Simulation summary

[HSE06] ScVB4 (scandium vanadium boride) in Immm, no. 71: mean atomic volume = 8.6 Å^3/atom
[MACE-MPA-0 (machine-learned potential)] La3YAl4S12 (lanthanum yttrium aluminum sulfide) in Pm, no. 6: mean atomic volume = 20.4 Å^3/atom
[PBEsol] SrPtGe3 (strontium platinum germanide) in I4mm, no. 107, +2.4% uniaxial strain along [001]: mean atomic volume = 20.4 Å^3/atom
[r2SCAN+D3(BJ)] VWS3Se in P3m1, no. 156: mean atomic volume = 18.3 Å^3/atom
[rev-vdW-DF2] Hf3S2Se2Te2 in C2/m: mean atomic volume = 26.7 Å^3/atom
[OFR2] Nb-Ni compound NbNi5 in F-43m, no. 216, at 2 GPa: mean atomic volume = 11.4 Å^3/atom
[r2SCAN+rVV10] Sr3Sc4O9 (strontium scandium oxide) in R-3, no. 148: mean atomic volume = 13.6 Å^3/atom
[PBEsol] ordered Ge0.6Si0.4 in R-3m, no. 166, +4.5% biaxial strain in the (0001) plane: mean atomic volume = 23.2 Å^3/atom